DFT results

Q: What does DFT-r2SCAN give for Se_O in zircon (ZrSiO₄) (1 out of 32) (remark: doubtful: the cell isn't fully relaxed)?
A: The ΔE_sub is 6.99 eV.